Relaxed structures from a DFT study of randomly placed W atoms on Ta sites in Ta (Im-3m); 6.0 per 100 lattice sites

They can include metastable forms, forms that only their symmetry keeps from distorting, and reference structures, such as a clean host or a free molecule. Many lattices were held, and may come from another functional. Learned potentials proposed many of the starting structures, and made any amorphous part.

A periodic cell (188 Ta and 12 W atoms), relaxed in PBEsol with the lattice free:
200
Lattice="-3.2569 -6.5259 -13.0421 3.2456 -13.0605 6.5281 -14.6899 -1.6481 4.9075" pbc="T T T"
Ta -4.893 -8.14 -11.413
Ta -6.498 -9.823 -9.808
Ta -3.286 -9.816 -9.814
Ta -6.546 -6.504 -9.805
Ta -3.26 -6.529 -9.785
Ta -1.663 -14.718 -8.183
Ta -8.15 -11.419 -8.152
Ta -1.641 -11.43 -8.159
Ta -8.155 -8.161 -8.153
Ta -4.9 -8.164 -8.156
Ta -1.635 -8.162 -8.154
Ta -4.901 -11.436 -8.132
Ta -14.682 -8.155 -8.141
Ta -11.419 -8.167 -8.149
Ta -4.9 -4.907 -8.148
Ta -6.528 -16.327 -6.52
Ta -3.296 -16.343 -6.482
Ta -9.771 -13.092 -6.539
Ta -6.549 -13.093 -6.543
Ta -3.27 -13.067 -6.518
Ta -13.079 -13.045 -6.531
Ta -16.303 -9.828 -6.535
Ta -13.077 -9.827 -6.532
Ta -9.793 -9.798 -6.517
Ta -6.529 -9.799 -6.516
Ta -3.267 -9.799 -6.515
Ta -13.029 -6.518 -6.486
Ta -9.812 -6.512 -6.491
Ta -6.528 -6.528 -6.514
Ta -3.264 -6.53 -6.519
Ta -8.182 -17.956 -4.888
W -4.904 -17.951 -4.885
Ta -1.632 -17.95 -4.882
Ta -14.698 -14.706 -4.879
Ta -11.426 -14.699 -4.88
Ta -8.159 -14.701 -4.866
Ta -4.904 -14.681 -4.886
Ta -1.649 -14.697 -4.899
Ta -14.693 -11.434 -4.861
Ta -11.423 -11.437 -4.881
Ta -8.16 -11.435 -4.883
Ta -4.9 -11.437 -4.88
Ta -1.64 -11.433 -4.879
Ta -14.682 -8.172 -4.878
Ta -11.427 -8.189 -4.879
Ta -8.163 -8.163 -4.88
Ta -4.896 -8.163 -4.878
Ta -1.637 -8.158 -4.879
Ta -8.137 -4.897 -4.877
Ta -4.89 -4.893 -4.882
Ta -1.635 -4.892 -4.906
Ta -6.517 -19.57 -3.273
Ta -6.511 -16.35 -3.273
Ta -13.069 -16.335 -3.251
Ta -9.796 -9.798 -3.259
Ta -13.029 -6.52 -3.26
Ta -9.818 -6.519 -3.278
Ta -9.802 -19.6 -3.249
Ta -9.801 -16.333 -3.25
Ta -3.277 -16.322 -3.249
Ta -0.043 -16.294 -3.227
Ta -13.057 -13.067 -3.247
Ta -9.799 -13.065 -3.242
Ta -6.534 -13.064 -3.242
Ta -3.246 -13.09 -3.221
Ta -0.031 -13.085 -3.241
Ta -13.053 -9.8 -3.238
Ta -6.538 -9.793 -3.242
Ta -3.265 -9.799 -3.243
Ta -16.32 -6.537 -3.245
Ta -6.536 -6.537 -3.241
Ta -3.242 -6.502 -3.225
Ta -6.524 -3.268 -3.249
Ta -3.237 -3.283 -3.229
Ta -14.703 -17.966 -1.612
Ta -11.432 -17.968 -1.612
Ta -8.169 -17.965 -1.636
Ta -4.909 -17.956 -1.602
Ta -14.7 -14.709 -1.618
Ta -11.43 -14.707 -1.611
Ta -8.168 -14.707 -1.616
Ta -4.922 -14.702 -1.617
W -1.63 -14.678 -1.601
Ta -14.691 -11.442 -1.606
Ta -11.408 -11.41 -1.591
Ta -8.191 -11.406 -1.592
Ta -4.899 -11.434 -1.617
Ta -1.613 -11.44 -1.592
Ta -14.685 -8.172 -1.613
Ta -11.389 -8.171 -1.572
Ta -8.209 -8.164 -1.576
Ta -4.893 -8.16 -1.618
Ta -1.63 -8.174 -1.619
Ta -14.686 -4.902 -1.613
Ta -11.402 -4.933 -1.579
Ta -8.19 -4.93 -1.597
Ta -4.913 -4.901 -1.62
W -1.627 -4.895 -1.634
Ta -1.63 -1.609 -1.632
Ta -13.073 -19.6 0.028
Ta -9.783 -16.358 0.049
Ta -6.562 -16.352 0.041
Ta -13.071 -16.335 0.027
Ta -3.253 -16.299 -0.01
Ta -0.037 -16.311 -0.013
Ta -13.062 -13.072 0.028
Ta -9.806 -13.084 0.023
Ta -6.544 -13.061 0.02
Ta -3.263 -13.084 -0.008
W -0.023 -13.078 -0.004
Ta -13.077 -9.797 0.027
W -9.799 -9.807 0.021
Ta -6.519 -9.796 0.018
Ta -3.263 -9.8 0.015
Ta -0.004 -9.783 -0.01
Ta -13.078 -6.545 0.024
W -9.8 -6.532 0.017
Ta -6.518 -6.544 0.014
Ta -3.219 -6.496 0.015
Ta -0.041 -6.485 0.004
Ta -9.797 -3.257 0.012
Ta -6.532 -3.274 0.009
Ta -3.226 -3.306 0.005
Ta -0.054 -3.3 -0.004
Ta -4.906 -14.7 1.646
Ta -1.618 -14.671 1.639
Ta 1.598 -14.665 1.618
Ta -11.419 -11.416 1.636
Ta -8.193 -11.401 1.63
Ta -4.899 -11.431 1.645
Ta -1.603 -11.433 1.638
Ta 1.567 -11.43 1.635
Ta -11.396 -8.172 1.616
Ta -8.207 -8.167 1.609
Ta -4.893 -8.162 1.624
Ta -11.408 -4.931 1.615
Ta -8.186 -4.937 1.623
Ta -4.914 -4.911 1.637
W -1.634 -4.903 1.642
Ta -4.892 -1.659 1.633
Ta -8.16 -1.641 1.639
Ta -11.457 -17.966 1.659
W -8.173 -17.969 1.657
Ta -11.442 -14.706 1.66
Ta -8.173 -14.686 1.653
Ta -14.691 -11.444 1.657
Ta -1.613 -8.203 1.659
Ta -14.709 -8.148 1.685
Ta -14.712 -4.925 1.673
Ta -0.031 -6.497 3.227
Ta -9.781 -16.36 3.266
Ta -6.57 -16.356 3.262
Ta -13.076 -16.312 3.315
Ta -13.085 -13.097 3.311
Ta -9.807 -13.07 3.263
Ta -6.544 -13.061 3.274
Ta -3.272 -13.062 3.269
Ta -0.01 -13.078 3.283
Ta -13.063 -9.803 3.284
Ta -9.804 -9.8 3.294
Ta -6.524 -9.775 3.292
Ta -3.305 -9.779 3.284
W -0.01 -9.795 3.261
Ta -6.515 -6.569 3.284
Ta -13.025 -6.521 3.298
Ta -9.82 -6.521 3.309
Ta -3.266 -6.543 3.26
Ta -13.042 -3.306 3.295
Ta -9.824 -3.297 3.288
Ta -6.534 -3.277 3.262
Ta -11.406 -14.682 4.938
Ta -8.194 -14.682 4.93
Ta -4.91 -14.703 4.905
Ta -1.642 -14.697 4.907
Ta -11.422 -11.467 4.933
Ta -8.196 -11.453 4.924
Ta -4.902 -11.446 4.901
Ta -1.621 -11.408 4.859
Ta 1.593 -11.403 4.868
Ta -11.444 -8.194 4.906
Ta -8.182 -8.172 4.9
W -4.896 -8.171 4.895
Ta -1.608 -8.191 4.871
W -11.436 -4.908 4.896
Ta -8.145 -4.909 4.895
Ta -9.812 -16.359 6.546
W -9.814 -13.075 6.538
Ta -6.526 -13.068 6.53
Ta 3.243 -13.06 6.52
Ta -9.809 -9.789 6.535
Ta -6.517 -9.784 6.503
Ta -13.031 -6.522 6.511
Ta -3.249 -13.039 6.55
Ta -0.041 -13.039 6.551
Ta -13.096 -9.83 6.557
Ta -8.204 -14.684 8.149
Ta -11.407 -11.469 8.142
Ta -8.193 -11.456 8.142
Ta -11.421 -14.689 8.152
Ta -9.816 -13.077 9.815

A periodic cell (188 Ta and 12 W atoms), relaxed in PBEsol with the lattice free:
200
Lattice="-0.0073 -6.5093 -13.0533 -13.0449 -6.5191 3.2609 -6.5414 13.0615 -6.5516" pbc="T T T"
Ta -8.171 4.932 -17.99
Ta -13.049 3.331 -16.383
Ta -9.837 3.314 -16.374
Ta -6.549 6.553 -16.35
Ta -6.55 3.298 -16.348
Ta -14.676 1.648 -14.753
Ta -17.953 -1.59 -14.724
Ta -14.676 -1.572 -14.745
Ta -11.456 -1.579 -14.739
Ta -8.17 -1.616 -14.708
Ta -4.905 -1.607 -14.7
Ta -11.46 1.646 -14.744
Ta -17.956 1.667 -14.715
Ta -8.177 1.67 -14.713
Ta -4.907 1.661 -14.707
Ta -11.438 4.922 -14.708
Ta -8.175 4.928 -14.707
Ta -6.523 -3.266 -13.097
Ta -3.297 -3.283 -13.094
Ta -16.314 -3.224 -13.085
Ta -13.058 -3.236 -13.086
Ta -9.797 -3.246 -13.086
Ta -16.32 0.035 -13.089
Ta -13.067 0.03 -13.067
Ta -9.805 0.026 -13.082
Ta -6.54 0.021 -13.072
Ta -3.271 0.013 -13.068
Ta -16.324 3.286 -13.084
Ta -13.066 3.291 -13.086
Ta -9.811 3.29 -13.082
Ta -6.543 3.292 -13.071
Ta -9.807 6.554 -13.07
Ta -6.526 6.576 -13.039
Ta -6.528 9.785 -13.039
Ta -8.156 -8.12 -11.464
W -4.92 -8.121 -11.458
Ta -8.14 -4.907 -11.472
Ta -4.927 -4.889 -11.451
Ta -17.959 1.66 -11.453
Ta -14.688 -8.147 -11.444
Ta -11.423 -8.13 -11.427
Ta -14.688 -4.871 -11.449
Ta -11.423 -4.876 -11.449
Ta -1.645 -4.885 -11.443
Ta -17.957 -1.594 -11.445
Ta -14.696 -1.599 -11.442
Ta -11.429 -1.613 -11.446
Ta -8.164 -1.621 -11.448
Ta -4.903 -1.62 -11.441
Ta -1.641 -1.633 -11.445
Ta -14.701 1.66 -11.439
Ta -11.433 1.657 -11.442
Ta -8.165 1.657 -11.438
Ta -4.906 1.65 -11.431
Ta -14.703 4.913 -11.436
Ta -11.436 4.921 -11.434
Ta -8.168 4.92 -11.433
Ta -4.909 4.9 -11.448
Ta -8.207 8.2 -11.408
Ta -13.032 -9.798 -9.836
Ta -9.799 -9.79 -9.839
Ta -13.056 -6.511 -9.811
Ta -9.786 -6.514 -9.81
Ta -6.511 -6.53 -9.817
Ta -3.295 -6.532 -9.827
Ta -9.788 -3.252 -9.815
Ta -6.532 -3.26 -9.808
Ta -3.272 -3.26 -9.807
Ta -16.32 -3.232 -9.808
Ta -13.058 -3.24 -9.811
Ta -13.063 0.023 -9.805
Ta -9.795 0.018 -9.809
Ta -6.537 0.013 -9.802
Ta -3.268 0.007 -9.799
Ta -16.346 0.051 -9.778
Ta -16.349 3.27 -9.77
Ta -13.067 3.288 -9.797
Ta -9.801 3.284 -9.796
Ta -6.516 3.306 -9.778
Ta -3.296 3.299 -9.773
Ta -9.805 6.536 -9.796
Ta -6.504 6.544 -9.801
Ta -13.071 6.552 -9.817
Ta -6.513 9.774 -9.828
Ta -11.418 -8.148 -8.172
Ta -8.161 -8.146 -8.178
Ta -14.691 -4.874 -8.17
Ta -11.421 -4.88 -8.17
Ta -8.157 -4.883 -8.171
Ta -4.899 -4.883 -8.166
Ta -1.638 -4.886 -8.157
Ta -14.695 -1.61 -8.163
Ta -11.425 -1.618 -8.165
Ta -8.162 -1.621 -8.167
Ta -4.899 -1.628 -8.162
Ta -1.635 -1.628 -8.152
Ta -11.425 1.647 -8.162
Ta -8.163 1.647 -8.166
Ta -4.902 1.627 -8.166
W -17.96 1.659 -8.168
Ta -14.683 1.652 -8.161
Ta -17.985 4.948 -8.15
Ta -8.182 4.915 -8.17
W -4.907 4.907 -8.169
Ta -11.434 8.183 -8.17
Ta -8.197 8.204 -8.198
Ta -14.679 4.937 -8.143
Ta -11.456 4.938 -8.143
Ta -16.34 3.27 -6.56
Ta -6.52 3.289 -6.552
W -13.064 6.548 -6.554
Ta -6.52 6.52 -6.573
Ta -6.547 9.812 -6.56
Ta -13.053 -9.773 -6.533
Ta -13.055 -6.512 -6.533
Ta -9.785 -6.512 -6.528
Ta -6.526 -6.508 -6.523
Ta -6.533 -3.252 -6.516
Ta -3.261 -3.251 -6.53
Ta -13.053 -3.246 -6.528
Ta -9.788 -3.25 -6.522
Ta -16.363 0.02 -6.536
Ta -13.055 0.011 -6.529
Ta -9.787 0.011 -6.538
Ta -6.53 0.004 -6.522
Ta -3.266 0.002 -6.518
Ta -13.062 3.264 -6.531
Ta -9.798 3.278 -6.528
Ta -3.288 3.284 -6.546
Ta -9.788 6.549 -6.546
Ta -16.345 6.572 -6.528
Ta -9.829 9.835 -6.521
Ta -11.419 -8.149 -4.886
Ta -14.681 -4.875 -4.891
Ta -11.423 -4.879 -4.889
Ta -8.161 -4.877 -4.88
Ta -4.875 -4.856 -4.86
Ta -14.673 -1.621 -4.901
Ta -11.395 -1.605 -4.884
Ta -8.183 -1.597 -4.86
Ta -4.873 -1.646 -4.864
Ta -14.691 1.642 -4.907
Ta -11.4 1.618 -4.88
Ta -8.18 1.619 -4.878
Ta -4.901 1.636 -4.908
Ta -17.954 1.668 -4.901
Ta -17.978 4.926 -4.948
Ta -11.469 4.947 -4.915
Ta -8.161 4.901 -4.91
Ta -4.903 4.895 -4.893
Ta -14.658 4.953 -4.922
Ta -14.648 8.146 -4.933
Ta -11.469 8.133 -4.926
Ta -8.171 8.178 -4.927
Ta -4.903 8.167 -4.92
Ta -1.637 -1.626 -4.844
Ta -13.056 -6.52 -3.266
Ta -16.341 -0.01 -3.305
Ta -6.501 0.022 -3.253
Ta -6.517 3.235 -3.252
Ta -3.287 3.235 -3.252
Ta -16.314 3.291 -3.3
Ta -13.056 3.26 -3.287
Ta -9.795 3.282 -3.28
W -13.063 6.549 -3.289
Ta -9.785 6.547 -3.293
Ta -6.536 6.534 -3.284
Ta -16.353 6.573 -3.329
Ta -9.787 -6.515 -3.247
Ta -13.025 -3.232 -3.235
Ta -9.805 -3.246 -3.222
Ta -6.546 -3.248 -3.245
W -3.264 -3.246 -3.247
Ta -13.046 -0.018 -3.25
W -9.799 -0.012 -3.247
Ta -3.298 0.036 -3.237
W -11.399 -1.619 -1.651
Ta -1.638 -1.624 -1.673
Ta -14.687 1.639 -1.66
Ta -11.4 1.629 -1.672
Ta -1.619 1.607 -1.664
Ta -14.66 -4.905 -1.611
Ta -11.442 -4.914 -1.62
Ta -8.136 -4.897 -1.594
Ta -14.7 -1.635 -1.64
Ta -8.145 -1.589 -1.624
Ta -4.893 -1.637 -1.642
Ta -8.175 1.589 -1.645
W -4.922 1.608 -1.623
W -13.043 -6.502 0.015
Ta -9.817 -3.258 -0.007
Ta -13.011 -3.249 -0.011
Ta -6.504 -3.23 0.014
Ta -16.311 0.007 -0.022
Ta -13.03 -0.018 -0.046
Ta -9.817 -0.022 -0.025
W -6.503 0 -0.017
Ta -3.292 -0.003 -0.015
W -11.424 -4.9 1.602
Ta -13.031 -6.496 3.236

A periodic cell (188 Ta and 12 W atoms), relaxed in PBEsol with the lattice free:
200
Lattice="0.0001 -6.524 13.042 0.0001 -13.0489 -6.5214 16.3411 -0.0001 0.0001" pbc="T T T"
Ta 3.292 -13.025 -6.498
Ta 1.612 -11.401 -4.892
W 4.903 -11.412 -4.897
Ta 8.193 -11.412 -4.885
Ta 11.446 -11.406 -4.901
Ta 14.696 -11.421 -4.901
Ta 0.002 -13.042 -3.262
Ta 3.288 -13.02 -3.285
Ta 6.516 -13.028 -3.291
Ta 9.806 -13.047 -3.269
Ta 13.072 -13.044 -3.27
Ta 3.281 -9.801 -3.282
Ta 6.514 -9.809 -3.288
Ta 9.812 -9.783 -3.264
Ta 13.099 -9.75 -3.293
Ta 16.319 -9.764 -3.287
Ta 3.27 -6.527 -3.261
Ta 6.542 -6.525 -3.258
Ta 9.813 -6.527 -3.261
Ta 1.599 -8.14 -1.654
Ta 14.731 -8.133 -1.656
Ta 1.6 -4.93 -1.656
Ta 1.632 -14.668 -1.631
Ta 4.9 -14.672 -1.635
Ta 8.171 -14.672 -1.635
Ta 11.444 -14.67 -1.629
Ta 14.707 -14.671 -1.626
Ta 1.623 -11.399 -1.629
Ta 4.898 -11.411 -1.616
Ta 8.172 -11.419 -1.633
Ta 11.456 -11.406 -1.631
Ta 14.708 -11.401 -1.649
Ta 4.895 -8.159 -1.632
Ta 8.174 -8.161 -1.633
Ta 11.461 -8.157 -1.633
Ta 4.897 -4.898 -1.627
Ta 8.2 -4.876 -1.605
Ta 11.436 -4.885 -1.615
Ta 14.73 -4.931 -1.642
Ta 9.806 -16.309 0.004
Ta 13.071 -16.304 0.002
Ta 3.265 -13.038 0.003
Ta 6.535 -13.044 0.004
Ta 9.808 -13.043 0.007
Ta 13.098 -13.012 0.027
Ta 16.318 -13.01 0.026
Ta 3.257 -9.776 0
Ta 6.531 -9.782 -0.012
Ta 9.81 -9.788 0.006
Ta 13.121 -9.781 0.043
Ta 16.305 -9.778 0.042
Ta 13.1 -6.556 0.021
Ta 16.323 -6.558 0.033
Ta 3.259 -6.537 -0.015
Ta 6.535 -6.531 0.003
Ta 9.812 -6.548 0.002
Ta 0.008 -3.278 -0.002
Ta 3.257 -3.274 -0.002
Ta 6.519 -3.268 0.004
W 9.81 -3.265 -0.004
Ta 13.094 -3.278 -0.007
Ta 1.623 -14.668 1.634
Ta 4.904 -14.681 1.636
Ta 8.179 -14.679 1.641
Ta 11.446 -14.668 1.629
Ta 14.701 -14.685 1.638
Ta 1.639 -11.409 1.633
Ta 11.434 -11.419 1.64
W 14.706 -11.421 1.625
Ta 11.437 -8.166 1.632
W 14.711 -8.155 1.634
Ta 8.194 -4.873 1.605
Ta 11.425 -4.879 1.602
Ta 14.709 -4.887 1.628
Ta 11.415 -1.65 1.599
Ta 1.637 -1.631 1.628
Ta 4.905 -1.641 1.625
Ta 8.191 -1.645 1.602
Ta 14.706 -1.633 1.626
Ta 4.923 -11.391 1.658
Ta 8.152 -11.399 1.659
Ta 4.899 -8.159 1.673
Ta 8.146 -8.182 1.653
Ta 1.659 -8.144 1.656
Ta 1.651 -4.93 1.652
Ta 4.875 -4.924 1.652
Ta 13.133 -9.81 3.249
Ta 13.091 -6.555 3.237
Ta 16.308 -6.56 3.243
Ta 3.266 -16.306 3.263
Ta 6.563 -16.337 3.287
Ta 9.808 -16.308 3.308
Ta 13.045 -16.277 3.291
Ta 16.338 -16.3 3.265
Ta 6.538 -13.064 3.265
Ta 9.835 -13.069 3.287
Ta 3.261 -13.045 3.266
Ta 13.092 -13.022 3.289
Ta 16.297 -12.997 3.266
Ta 3.244 -9.802 3.266
W 6.533 -9.782 3.263
Ta 9.827 -9.785 3.262
Ta 16.286 -9.807 3.25
W 3.262 -6.536 3.261
Ta 6.552 -6.51 3.255
Ta 9.812 -6.526 3.255
Ta 0.005 -3.265 3.261
Ta 6.535 -3.261 3.253
Ta 9.806 -3.262 3.268
Ta 13.071 -3.263 3.256
Ta 3.268 -3.25 3.259
Ta 4.896 -8.159 4.849
Ta 1.627 -17.93 4.901
Ta 4.889 -17.944 4.88
W 8.175 -17.942 4.894
Ta 11.458 -17.95 4.894
Ta 14.703 -17.93 4.894
Ta 1.623 -14.669 4.901
Ta 4.898 -14.683 4.898
Ta 8.161 -14.664 4.897
W 11.451 -14.666 4.897
Ta 14.717 -14.682 4.881
Ta 1.631 -11.418 4.894
Ta 4.922 -11.393 4.87
Ta 8.154 -11.396 4.868
Ta 11.44 -11.403 4.892
W 14.704 -11.421 4.899
Ta 1.639 -8.152 4.872
Ta 8.15 -8.18 4.865
Ta 11.456 -8.169 4.889
Ta 14.707 -8.154 4.911
Ta 1.652 -4.925 4.867
Ta 4.877 -4.919 4.867
Ta 8.171 -4.893 4.887
Ta 11.445 -4.899 4.89
Ta 14.709 -4.899 4.892
Ta 6.541 -19.533 6.521
Ta 9.783 -19.536 6.495
Ta 6.54 -16.351 6.521
Ta 3.283 -16.323 6.548
Ta 9.81 -16.303 6.477
Ta 13.068 -16.255 6.515
Ta 16.312 -16.27 6.544
Ta 9.837 -13.071 6.494
Ta 3.258 -13.045 6.521
Ta 6.539 -13.047 6.518
Ta 13.107 -13.046 6.516
Ta 16.28 -13.026 6.525
Ta 3.258 -9.789 6.519
Ta 6.533 -9.779 6.535
Ta 9.812 -9.788 6.517
Ta 13.114 -9.838 6.516
Ta 16.301 -9.836 6.516
Ta 0.003 -6.534 6.517
Ta 3.267 -6.535 6.53
Ta 6.533 -6.528 6.515
Ta 9.804 -6.527 6.519
Ta 13.074 -6.53 6.521
Ta 0.003 -3.259 6.518
Ta 3.267 -3.262 6.516
Ta 6.535 -3.264 6.516
Ta 4.903 -14.664 8.141
Ta 8.176 -14.681 8.141
Ta 4.901 -11.417 8.148
Ta 8.178 -11.423 8.147
Ta 11.44 -11.427 8.142
Ta 1.623 -8.17 8.147
Ta 14.705 -8.152 8.149
Ta 8.176 -4.892 8.145
Ta 1.614 -14.651 8.168
Ta 11.437 -14.672 8.157
W 14.717 -14.663 8.156
Ta 1.612 -11.446 8.168
W 14.718 -11.435 8.172
Ta 4.902 -8.155 8.155
Ta 8.176 -8.154 8.156
Ta 11.446 -8.165 8.152
Ta 1.631 -4.89 8.153
Ta 4.904 -4.895 8.152
Ta 11.438 -4.888 8.162
Ta 14.702 -4.886 8.157
W 16.308 -13.051 9.747
Ta 13.101 -13.047 9.738
Ta 3.26 -9.791 9.783
Ta 6.54 -9.785 9.789
Ta 9.813 -9.794 9.765
Ta 13.098 -9.827 9.756
Ta 16.319 -9.81 9.758
Ta 0 -6.529 9.784
Ta 3.267 -6.528 9.785
Ta 6.565 -6.504 9.811
Ta 9.784 -6.505 9.809
Ta 13.067 -6.533 9.789
Ta 1.631 -8.161 11.413
Ta 4.907 -8.153 11.421
Ta 8.195 -8.188 11.441
Ta 11.421 -8.187 11.429
Ta 14.705 -8.166 11.405
Ta 0 -6.525 13.038
Ta 13.067 -6.528 13.035
